formula	space group	functional	result
Ba2AlVO6	Fm-3m	DFT-PBEsol	E_f -2.9 eV atom⁻¹
W3Mn	Cmmm	DFT-r2SCAN	net magnetization 0.6 μB/atom